First-principles data

[DD-PBE0 on HSE06 geometries] theta-Al2O3, complex of a Mg atom occupying an Al lattice site and a N atom occupying an O lattice site (Mg(Al)–N(O)), charge +1, spin 1/2, on the O site with 3 Al at a mean 1.83 Å and the Al site with 6 O at a mean 1.93 Å, about C1 symmetry, nucleus: Al with 3 O at 1.72 to 1.76 Å and 1 N at 1.91 Å, 1.91 Å from the atom with the most spin: ²⁷Al nuclear quadrupole coupling constant (NQCC) = 9.21 MHz, integrated spin magnetization in the atom's Voronoi volume = 0.002 electrons
[hybrid DFT (HSE06)] monoclinic HfO2 in P21/c, complex of a Mg atom occupying a Hf lattice site and a Si atom occupying a Hf lattice site (Mg(Hf)–Si(Hf)), in its lowest form at each charge (remark: not checked against measurements): ΔEf (q = -2, EF = E_VBM) at a hydrostatic volume change ΔV/V0 = -1.5% = 29 meV, ΔEf (q = -2, EF = E_VBM) at a hydrostatic volume change ΔV/V0 = +1.5% = -7 meV, E_form(ε_biax = -2%) − E_form(ε_biax = 0), (001) plane, q = -2, EF = EV = -320 meV, E_form(ε_biax = +2%) − E_form(ε_biax = 0), (001) plane, q = -2, EF = EV = 157 meV, change in defect formation energy at -1% strain under uniaxial stress along [100], charge state -2, Fermi level at the VBM = 11 meV, change in defect formation energy at +1% strain under uniaxial stress along [100], charge state -2, Fermi level at the VBM = -9 meV
[DFT (PBEsol)] structurally amorphous Ru36Al54O10, melt-quenched (remark: its elements have begun to separate, so it may depend on the cell's size; a learned potential made the glass): density = 6.22 g cm⁻³
[HSE06-D3(BJ)//r2SCAN+rVV10] α-cristobalite SiO2(101) with 4.9 single silanols per nm², reaction Ga-O-H* + LaCp3 → Ga-O-La(C5H5)2* + CpH (next cycle's ligand exchange; following O-H* + GaMe3 → O-GaMe2* + CH4 and then O-GaMe2* + H2O → O-GaMe(OH)* + CH4 and then O-GaMe(OH)* + H2O → O-Ga(OH)2* + CH4; the grafted Ga is bonded to one O and one OH of the surface), 1.63 nm² cell (remark: r2SCAN+rVV10 missed its lab check on barriers; the reference surface relaxed to a lower form; the starting fragment isn't quite the equation's): intrinsic activation energy (adsorbed state to transition state) = 0.60 eV, barrier height measured from the separated reactants = -0.95 eV, back-reaction barrier from the surface-bound products = 0.75 eV, overall ΔE‡ including the desorption step (greatest rise from any state to any that follows it) = 0.84 eV
[DFT (r2SCAN)] wurtzite GaN with Li on 8.33% of the cation sites and Si on 16.7% of the cation sites, stress-free, one quasi-random Ga36Si8Li4N48 cell, uniform polarization reversal through the layered hexagonal structure (remark: not checked against measurements): switching barrier Eb = 484.8 meV per formula unit, ΔE between final and initial polarization states, E_final − E_initial, with dopants kept on their original sites = -1.3 meV per formula unit, half of the polarisation reversal 2P_s along the c-axis = 138.5 μC/cm²
[optB88-vdW//rev-vdW-DF2] HCN adsorbed on the Al/Cu-terminated (101) surface of θ-CuAl2 (remark: the same calculation in rev-vdW-DF2 missed its lab check on binding energies): ΔG_ads (harmonic approximation, 200 °C, 10 Pa) = -0.26 eV, ΔG_ads (harmonic approximation, 300 °C, 10 Pa) = 0.00 eV, ΔG_ads (harmonic approximation, 400 °C, 10 Pa) = 0.26 eV
[ωB97M-V/SMD//B3LYP-D4] water-induced Si–O bond scission in aqueous Si(OH)2F-OSiH3 (a molecular model of SiO2), no further explicit waters, etchant at 1 mol/L, associative path (remark: this method missed its lab check): electronic energy change on forming the reactant complex from the isolated reactants = -23.7 kJ/mol, electronic energy change from the separated reactants to the first transition state (forming the Si-O bond) = 3.2 kJ/mol, electronic energy change on forming the intermediate adduct from the isolated reactants = -3.8 kJ/mol, electronic energy of TS2 (Si-O bond cleavage and H transfer) relative to the separated reactants = 92.8 kJ/mol, electronic energy ΔE of the product complex referenced to the free reactants = -2.7 kJ/mol
[LC-ωPBE-D3(BJ)/SMD//B3LYP-D4] HO2⁻ oxidation of the Si–C bond of the low-k organosilicate model cluster Si(OSiH3)2(OH)–CH3 in water, 3 further explicit waters, etchant at 1 mol/L, multistep oxidation (remark: this method missed its lab check; the change with temperature is unreliable): decadic logarithm of the Eyring–Polanyi rate per bond in s⁻¹ at 80 °C with etchant at 1 mol dm⁻³ = -11.5